Calculated properties

Compound & Symmetry & Theory & Calculated energy gap [eV] \\
\hline
tetragonal MoTi$_{4}$ & I4/m & HSEsol & 0.0 \\